DFT results

compound, symmetry, theory, remark, Tl₂SiSe₃–Rb₂SiSe₃ mixing energy (P-1 endmembers as reference) [meV/atom]
triclinic Tl₃RbSi₂Se₆, "P1, No. 1", DFT-HSE06, doubtful: it includes the strain energy of another functional's geometry, -6.918